Simulation summary

Σ5 (310)[001] symmetric tilt grain boundary in bcc Mo, T = 0 K, tension ⊥ GB, fixed transverse cell, 52-site bicrystal, min. width 5.2 Å, GB–GB distance 13 Å, E_cut = 450 eV by RPBE (remark: not checked against measurements; usually a few % past an instability) -> ideal tensile strength (the highest normal stress) 26.5 GPa
adsorbed H2O on alpha-quartz SiO2(0001), 9.7 geminal SiOH/nm², adsorbed without dissociation, 0.70/nm² by HSE06-D3//r2SCAN+rVV10 (remark: the same calculation in r2SCAN+rVV10 missed its lab check) -> adsorption energy (negative if bound) -0.53 eV